bis(1-dimethylamino-2-propoxo)nickel adsorbed on α-cristobalite SiO2(101) with 4.9 single silanols per nm², coverage 0.61 per nm², intact by RPBE-D3//r2SCAN+rVV10 (remark: the same calculation in r2SCAN+rVV10 missed its lab check) → adsorption energy (negative if bound) -1.69 eV